First-principles data

| compound | system | theory | remark | defect-induced ΔEB(Ta 4f) (initial state, one atom 1.9 Å from the defect center, lower of 2 distinct values there) [eV] | initial-state ΔBE(Ta 4f) due to the defect (single atom, higher ΔBE of 2 site types 1.9 Å from defect center) [eV] | defect-induced ΔEB(Ta 4f) (initial state, one atom 2.0 Å from the defect center, lower of 2 distinct values there) [eV] | initial-state ΔBE(Ta 4f) due to the defect (single atom, higher ΔBE of 2 site types 2.0 Å from defect center) [eV] | mean defect-induced chemical shift of the tantalum 4f binding energy (initial state, 2 atoms at 2.1 Å from the defect centre) [eV] | initial-state N 1s BE with the defect minus that without it, for one atom 2.9 Å from the defect center [eV] |
|---|---|---|---|---|---|---|---|---|---|
| amorphous SiO2 between TaN(001) electrodes with 4.0 more O per nm² | N vacancy (4.4 Å into the electrode from the electrode's outer plane; nearest its centre are Ta at 1.9 Å, Ta at 1.9 Å and Ta at 2.0 Å) in a stack | PBEsol on r²SCAN geometries | atoms' shifts narrowly missed their lab check; one small model of the interface | -0.75 | -0.29 | -0.64 | -0.43 | -0.35 | -0.18 |